Calculated properties

ωB97M-V//ωB97X-D3(BJ) predicts that the gas-phase abstraction Ti(N(CH3)2)2Cl2 + O → Ti(CH3NCH2)(N(CH3)2)Cl2 + OH (remark: this method missed its lab check on activation energies; the saddle lies below the separated products) has an activation enthalpy at 298 K (from separated reactants, triplet path) of -195.6 kJ/mol.

RPBE gives a periodically ordered alloy containing 1 Sn_Ge per 16 Ge lattice sites in Ge in Fd-3m (R3m Ge15Sn simulation cell, zero net charge) a mean lattice constant a (of the host's cell) of 5.880 Å.

r2SCAN with half a core hole predicts that an O atom (neighbours Ga at 1.88 Å (which has 5 O), In at 2.08 Å (5 O), In at 2.10 Å (6 O)) in a-In–Ga–Zn–O with cation ratio In:Ga:Zn = 3:2:1 (no defects, quench #8, broadening = 1 eV, energy calibrated to expt. ZnO peak) (remark: such values missed their lab check; a learned potential made the glass) has an onset of the O K-edge absorption (where the cross-section reaches 0.25 Mb) of 531.54 eV, a centroid of the O K-edge absorption (over 528 to 548 eV) of 538.87 eV, a peak energy of the O K-edge absorption (1st of 4 peaks) of 533.3 eV, a peak energy of the O K-edge absorption (2nd of 4 peaks) of 535.7 eV, a peak energy of the O K-edge absorption (3rd of 4 peaks) of 537.6 eV and a peak energy of the O K-edge absorption (4th of 4 peaks) of 540.5 eV.

HISS predicts that C on O's site next to a vacancy of O in monoclinic HfO2 in P21/c (on the O site with 4 Hf neighbours at a mean 2.20 Å and the O site with 3 Hf neighbours at a mean 2.08 Å, net spin 1 μB at charge +1 and 0 μB at charge 0) (remark: one charge is never the lowest (negative U); the host also self-traps holes; such values missed their lab check) has an emission width at 0 K (hole capture at charge 0) of 0.49 eV.

ωB97M-V//r2SCAN+rVV10 gives the reaction Ga* + 3 F* + 2 Hacac(g) → Ga vacancy + GaF(acac)2(g) + 2 HF(g) at a top Ga atom (originally bonded to 6 F) on sixfold-coordinated site on GaF3(01-12) (A = 2.01 nm² per surface cell) (remark: r2SCAN+rVV10 missed its lab check on which materials etch) an overall reaction energy per atom removed of 3.21 eV.

harmonic transition-state theory on optB88-vdW//rev-vdW-DF2 predicts that the reaction Ru(CH2CHCH2)2(cod)* → Ru(CH2CHCH2)(CH2CHCH)(cod)* + H* on Ru(0001) precovered with 1.9 CH2CHCH2 per nm² (1.59 nm² cell, cod: 1,5-cyclooctadiene) (remark: the same calculation in rev-vdW-DF2 missed its lab check on clean surfaces' barriers; any barrier to entering the layer is left out; may be too fast, as any rise to the separated fragments isn't counted) has a log10 of the reaction probability per collision from the gas (300 °C, if the layer doesn't block it) of 0.0.

harmonic transition-state theory on optB88-vdW//rev-vdW-DF2 predicts that the reaction Cu(hfac)(cod)* → Cu(cyclo[CCH2CH2CHCHCH2CH2CH])(hfac)* + H* on Al-terminated θ-CuAl2(001) precovered with 13.7 H per nm² (1.83 nm² cell, cod: 1,5-cyclooctadiene, hfac: hexafluoroacetylacetonate) (remark: the same calculation in rev-vdW-DF2 missed its lab check on clean surfaces' barriers; the barrier may be too high, as the path starts above the reactants' lowest state; the surface itself rearranges; the layer rearranges into a higher form than its reference, and a lower one may exist; may include a further rebuilding of the surface; a lower path, on which other bonds change too, may exist; any barrier to entering the layer is left out; may be too fast, as any rise to the separated fragments isn't counted) has a log10 of the reaction probability per collision from the gas (300 °C, if the layer doesn't block it) of -0.2.

PW6B95-D3(BJ)//ωB97X-D3(BJ) predicts that the product complex of the gas-phase ligand exchange WH3(O)Cl + AlH3 → WH4(O) + AlH2Cl (singlet) (remark: not checked against measurements) has an enthalpy at 298 K relative to the separated reactants of -158.0 kJ/mol.

DD-PBE0 on HSE06 geometries gives a substitutional magnesium impurity at the silicon site neighboring a substitutional boron impurity at the silicon site in 4H-SiC (4H polytype, charge +1, spin 1, on the quasi-cubic site of Si and the quasi-cubic site of Si, about C1 symmetry, nucleus: Mg with 4 C at 2.15 to 2.29 Å, part of the defect, 2.15 Å from the atom with the most spin) a net spin on the atom (in its Voronoi cell) of 0.086 electrons.

LAK with a full core hole on r2SCAN geometries predicts that an O atom (of a hydroxyl; neighbours Ga at 2.03 Å (which has 4 O), Ga at 2.10 Å (5 O), Zn at 2.36 Å (5 O); H at 0.981 Å; 0.98 Å from the defect) at interstitial H (charge +1; as a hydroxyl; nearest metals Ga at 2.4 Å, Ga at 2.4 Å, Ga at 2.5 Å, Ga at 2.9 Å and Zn at 3.1 Å) in a-GaZnO (Ga:Zn = 5:1) (convolved with a 1 eV broadening function, energies calibrated on the observed peak of ZnO) (remark: not checked against measurements; a learned potential made the glass) has a peak cross-section of the O K-edge absorption (1st of 2 peaks) of 1.08 Mb and a peak cross-section of the O K-edge absorption (2nd of 2 peaks) of 1.02 Mb.

r2SCAN+rVV10 predicts that the reaction Si-O + H2S → Si-SH + H-O of one molecule with one Si-O bond in non-crystalline silicon oxycarbide containing 9 atom % C but no H (simulation cell Si42C10O64) (site selected as typical, Si–O distance 1.63 Å, first shell of 4 O for the attacked Si and 2 Si for the leaving O, Si–O–Si = 134°) (remark: this method missed its lab check on reaction energies; the glass is a bond-switching model) has a reaction energy (from the free gas and the empty glass, negative if favourable) of 1.53 eV.

HSE06 on r2SCAN geometries predicts that an In atom (neighbours O at 2.02, 2.09, 2.24 and 2.28 Å; nearest metal Zn at 3.17 Å; 1.91 Å from the defect) at an O vacancy with one H 2.3 Å away (charge 0; as H on metal; the missing O was bonded to 3 In and 1 Zn; the metals nearest to the vacant site are In at 1.9 Å, In at 2.0 Å, In at 2.7 Å, Zn at 2.7 Å and In at 3.4 Å) in a-In–Ga–Zn–O with cation ratio In:Ga:Zn = 5:1:3 (remark: a learned potential made the glass; the structure isn't a minimum in HSE06; this form is never the stable one in HSE06) has a net s spin on the atom (in its PAW sphere) of 0.048 electrons, a net p spin on the atom (in its PAW sphere) of 0.051 electrons and a net d spin on the atom (in its PAW sphere) of 0.015 electrons.

r2SCAN+rVV10 predicts that vacancy-compensated Ga-doped ZrO2 in the antipolar Pbca structure, 12.5% Ga on cation sites, 3.12% V_O on O sites (in-plane lattice fixed to the polar phase's (001) plane at 0% biaxial strain, most stable orientation of this phase, one Zr28Ga4O62 special quasirandom structure) has an effective coordination number of Ga of 5.4, a mean bond length of Ga of 2.006 Å, an effective coordination number of Zr of 6.6, a mean bond length of Zr of 2.143 Å, an effective coordination number of O of 3.3 and a mean bond length of O of 2.124 Å.

optB86b-vdW on r2SCAN geometries gives Fe_i diffusion in cubic Mo3Si in Pm-3n (remark: not checked against measurements) a migration barrier (in all three dimensions) of 0.92 eV and a solution energy at the highest saddle (against bulk Fe) of 5.38 eV.

a mean-field microkinetic model on optB88-vdW//rev-vdW-DF2 (worse than guessing on published processes) gives thermal ALD of molybdenum films on Mo(110) from Mo(CO)6, with (CH3)2NNH2 as the second reactant (doses: 10 Pa for 2 s then 100 Pa for 10 s, with 5 s purges) (remark: this model missed its lab check; the model has no sink for the precursor's carbon, so any that stays limits growth; saturation is unsure, as dense layers rebuild the surface; no growth of Mo, with solid C favoured; that may be false, as this functional puts deposition too far uphill; not yet steady; a gap in growth may be false, as a full layer can jam in the model) a net Mo growth per cycle (300 °C) of 0.052 atoms/nm².

r2SCAN ΔSCF on r2SCAN+rVV10 geometries predicts that an N atom (bonded to 2 C and Hf, and to Ta of the surface; N-C 1.47 to 1.48 Å, N-Hf 2.13 Å, N-surface Ta 2.37 Å) of intact adsorbed Hf(NEtMe)4 on bare cubic TaN(100), distorted (coverage 0.65 per nm²) (remark: its lab check passed, but had no case like this; the thin slab distorts; the surface is metastable, as it has a lower form; the slab is probably too thin, so it may be 0.4 eV off; the hole is probably overscreened in this small cell) has a core-level N 1s binding energy (from the Fermi level, calibrated to one measured line) of 399.80 eV, a core-level N 1s binding-energy shift (relative to the substrate's own line) of 1.37 eV and a final-state (screening) part of the N 1s shift (relative to the substrate's own line) of 1.16 eV.

GGA-PBEsol predicts that cubic CoAl in Pm-3m (shear plane (112), shear direction [-1-11], remaining stresses zero) has a true shear stress (at 1.4% shear strain) of 1.28 GPa, a true shear stress (at 3.5% shear strain) of 2.98 GPa, a true shear stress (at 7% shear strain) of 5.33 GPa, a true shear stress (at 10.5% shear strain) of 7.35 GPa, a true shear stress (at 14% shear strain) of 9.07 GPa and a true shear stress (at 17.5% shear strain) of 10.2 GPa.

r2SCAN+rVV10 predicts that the band of the Y-O stretch of O bonded to Mo and Y (mixed with the Mo-Cl stretch of Cl bonded to Mo; one mode per cell) at the reacting site after the step O-H* + MoO2Cl2 → O-MoO2Cl* + HCl on (111)-oriented bixbyite Y2O3 with a hydroxylated surface (bridging OH: 3.1 nm⁻²) (A_cell = 1.9 nm²) (remark: not checked against measurements; the product may have lower forms) has an infrared intensity (per cell, field normal to the surface) of 7.0 km/mol.

r2SCAN+rVV10 on r2SCAN geometries gives a single Fe impurity in carbon-doped silicon oxide (SiCOH) with 25% CH2 bridging (defect charge -1, EF at mid-gap, mean over cells (lowest-energy site in each)) (remark: not checked against measurements; the glass is a bond-switching model) a solution energy (against bulk Fe) of 4.56 eV and a solution energy (against a free Fe atom) of -0.32 eV.

LAK on r2SCAN geometries gives an O atom (bonded to 1 Ga and 2 Zn; 3.45 Å from the defect) at an O vacancy (charge +2; the missing O was bonded to 1 In, 1 Ga and 2 Zn; nearest metals Zn at 1.5 Å, Ga at 2.3 Å, In at 2.4 Å, Ga at 3.2 Å and Zn at 3.3 Å) in a-InGaZnO4 at a low density of 5.53 g/cm³ (remark: such values missed their lab check; a learned potential made the glass) a quadrupole coupling C_Q of ¹⁷O of 4.98 MHz.

r2SCAN molecular dynamics gives the recoil ejection of O from the surface of TiN(100) in which 1.4 N per nm² have been replaced by O, from an initially bare slab (PKA: O with 5 O–Ti bonds to the surface, depth from topmost atom: 0.14 Å, direction: outward normal, cell: 0.71 nm², temperature: 0 K) (remark: not checked against measurements; from the kinematics of one elastic head-on hit from behind, so not a sputtering threshold) a minimum He ion energy to give the threshold recoil of 13.9 eV, a minimum Ne ion energy to give the threshold recoil of 9.04 eV, a minimum Ar ion energy to give the threshold recoil of 10.9 eV, a minimum Kr ion energy to give the threshold recoil of 16.6 eV, a minimum Xe ion energy to give the threshold recoil of 23.0 eV and a minimum electron energy to give the threshold recoil of 61.3 keV.

ωB97M-V/SMD//B3LYP-D4 with 12 explicit outer waters gives the formation of [Sn(C3H4N2)2(H2O)3]²⁺ from [Sn(C3H4N2)(H2O)3]²⁺ and C3H4N2 in water (ligand, in any protonation state: pyrazole) (remark: this method missed its lab check; the method's mean absolute error on like measurements is 2.5 log units; a structure keeps a stray imaginary mode) a log10 of the binding constant at 25 °C of 0.2 and a standard Gibbs energy of reaction at 25 °C of -0.9 kJ/mol.

LAK on r2SCAN geometries predicts that MgZnO2 (Pmc21) with In on 3.12% of the Zn sites (6.6×10²⁰ cm⁻³) (ordered alloy, periodic array of neutral dopants, at the undoped r2SCAN lattice, no spin-orbit coupling) (remark: not checked against measurements) has a Fermi level above the conduction band edge (undoped host with as many electrons in rigid bands) of 0.740 eV and a density of states at the Fermi level (undoped host with as many electrons in rigid bands) of 1.6e+21 per eV per cm³.

r²SCAN gives an O atom (bonded to 2 In and 1 Ga at 1.83 to 2.20 Å) in amorphous In-Ga oxide (In:Ga = 2:1) (defect-free, quenched sample 7) (remark: such values missed their lab check; a learned potential made the glass) a quadrupole coupling C_Q of ¹⁷O of 4.69 MHz and a field-gradient asymmetry η of 0.23.

r2SCAN+rVV10 gives a free-standing (111) film of 6 cation layers cut from polar orthorhombic (Pca21) Hf0.5Zr0.5O2 (polar axis c, Hf and Zr in alternate planes, with 1 × (OH⁻ added on the positive face and H⁺ added on the negative face), doped with 2 La for Hf and 1 O vacancy per 45 Å² cell, dopants in the outermost cation layer at the polarization's negative face) (remark: not checked against measurements; sensitive to the arrangement of H) a change on doping in the vacuum-level step (polarization's positive face minus polarization's negative face) of 0.60 eV.

HSE gives a silicon monovacancy near the interface of HfSiO4 with the (001) face of silicon (in Si, d = 1.8 Å from interface 1 (top Si(001) face/HfSiO4), site CN = 4 (Si)) (remark: one site in one model; the defect moves or rebonds away from this site; this method missed its lab check) an isotropic Si-29 hyperfine coupling of the atom with the most spin (charge state +1) of -238.1 MHz.

RPBE + harmonic transition-state theory on rescaled r2SCAN geometries and vibrations gives P_i diffusion in orthorhombic IrSi in Pnma (ground state P_Si with the Si atom pushed out, slow axis [001]) (remark: not checked against measurements; the lowest interstitial has a host atom off its site, which may take a high barrier to reach; in the undisturbed crystal it would dissolve less, bind to vacancies more strongly and perhaps move faster; one saddle of the network is mostly a move of host atoms, with an assumed prefactor; one hop wasn't confirmed by a DFT saddle, so a barrier may be higher; most of the impurity would be trapped at vacancies, so a measured diffusivity would be lower) a log10 of the diffusivity in m²/s (100 °C) of -26.7, a log10 of the diffusivity in m²/s (400 °C) of -17.7, a log10 of the diffusivity in m²/s (800 °C) of -13.7, an activation energy of diffusion (Arrhenius slope at 400 °C) of 1.47 eV and a log10 of the diffusion prefactor D0 in m²/s (400 °C) of -6.7.

HSE gives B on Al's site next to Ca on Al's site in wurtzite AlN in P63mc (in its lowest form at each charge) (remark: not checked against measurements) a transition level above valence band (+1/0) of 0.49 eV, a pressure coefficient of the transition level's height above the valence band (+1/0) of 0 meV/GPa and a pressure coefficient of the transition level's depth below the conduction band (+1/0) of 43 meV/GPa.

RPBE//rev-vdW-DF2 gives the reaction Ir(EtCp)(chd)* → Ir(EtCp)* + chd* on Ir(211) precovered with 7.7 NH per nm² (1.82 nm² cell, chd: 1,3-cyclohexadiene) (remark: the barrier may be too high, as the path starts above the reactants' lowest state; it binds differently on the clean surface; the clean surface's value is doubtful) an energy of the transition state less that on the clean surface, both relative to the gas of 4.37 eV.

HSE06-D3(BJ)//r2SCAN+rVV10 with a ωB97M-V cluster correction gives the etch step (*N)3Si(OH) + H2O(g) + H2O(g) → (*N)2Si(OH)2 + *NH + H2O(g) (H2O breaking the Si-N back bond, with a second H2O as the proton's relay) on β-Si3N4(10-10) slab capped with 4.5 NH2/nm² and 4.5 NH/nm² (1.32 nm² slab model) (remark: not checked against measurements; a better way to the gas may need less) a desorption energy of the gaseous product of 0.31 eV.

r2SCAN with HSE06 band edges predicts that a substitutional nickel impurity at the aluminum site in cubic Al8SbAs7 in F-43m (ordered alloy, 16e site, 3As+1Sb neighbours, mean bond 2.49 Å, Ni at -0.8 eV and Al at -0.54 eV relative to their elemental phases, under the growth that favours the defect most) (remark: the defect may not keep this charge in a larger cell; not checked against measurements) has a formation energy with Fermi level at valence band top (charge +2) of 2.72 eV.

CCSD(T)//ωB97X-D3(BJ) predicts that the gas-phase dissociative ionization e⁻ + BCl2(NHtBu) → BCl(NHtBu)⁺ + Cl + 2 e⁻ (remark: not checked against measurements) has a thermochemical threshold energy at 0 K of 11.38 eV.